When the aqueous-phase conversion of [In(C2H8N2)(H2O)4]³⁺ to [In(C2H8N2)2(H2O)2]³⁺ by uptake of neutral C2H8N2 and loss of 2 H2O (ligand, in any protonation state: ethylenediamine) is calculated with ωB97M-V/C-PCM//B3LYP-D4 with no outer waters (remark: the same calculation in ωB97M-V/SMD missed its lab check), the log10 of the stability constant at 25 °C is 19.7.
We ran DFT-r2SCAN on Co segregated at the Σ9 (114)[1-10] symmetric tilt grain boundary in fcc Rh (substitutional at a Rh site 1.1 Å from the GB plane, one solute per 1.23 nm²) (remark: this method missed its lab check) and found that its dopant or impurity segregation energy, bulk Rh substitutional site as zero (negative if trapped) is -0.16 eV.